Computed values

When a nearest-neighbor Sc_Ga–V_Ga pair in α-GaN (charge -1, spin 1, about Cs symmetry, nucleus: Ga with 4 N at 1.92 to 1.96 Å, 1.92 Å from the atom with the most spin, mean of 2 alike) is calculated with HSE06, the quadrupole coupling eQVzz/h of ⁶⁹Ga is 13.2 MHz, the field-gradient asymmetry η is 0.21, the net spin on the atom (in its Voronoi cell) is -0.005 electrons, the net s spin on the atom (in its PAW sphere) is -0.006 electrons, the net p spin on the atom (in its PAW sphere) is -0.011 electrons and the net d spin on the atom (in its PAW sphere) is 0.009 electrons.